Computed values

PBEsol on HSE06 geometries predicts that the Cl-P pair (Cl_C–P_C) in 4H-carborundum (P6_3mc, No. 186) (4H polytype, charge -1, spin 1/2, on the hexagonal site of C and the quasi-cubic site of C, about C1 symmetry, nucleus: P with 4 Si at 2.10 to 2.15 Å, part of the defect, 4.85 Å from the atom with the most spin) (remark: probably depends on the cell's size) has a Voronoi spin population of the atom of 0.000 electrons.
DD-PBE0 on HSE06 geometries predicts that the C-W pair (C_O–W_Hf) in monoclinic hafnium(IV) oxide (charge -1, spin 1/2, on the O site with 4 Hf at a mean 2.20 Å, about C1 symmetry, nucleus: Hf with 6 O at 2.06 to 2.24 Å and 1 C at 2.29 Å, 3.53 Å from the atom with the most spin) has a Voronoi spin population of the atom of -0.007 electrons.